Computed values

Within r2SCAN meta-GGA, Cl bound to the Al vacancy in NiAl in Pm$\bar{3}$m (Cl adjacent to 8 Ni and 5 Al) is found to have a smallest ħω of the three localized Cl modes in a rigid host lattice of 18 meV, a Cl vibrational energy ħω (middle of three modes, frozen host lattice) of 18 meV and a highest Cl vibrational frequency ħω in the rigid-lattice approximation of 18 meV.
Within r2SCAN meta-GGA, Cl bound to the Al vacancy in Ni$_3$Al in Pm$\bar{3}$m (Cl coordinated by 12 Ni) (remark: run without spin, though r2SCAN would give the crystal moments) is found to have a smallest ħω of the three localized Cl modes in a rigid host lattice of 19 meV, a Cl vibrational energy ħω (middle of three modes, frozen host lattice) of 19 meV and a highest Cl vibrational frequency ħω in the rigid-lattice approximation of 21 meV.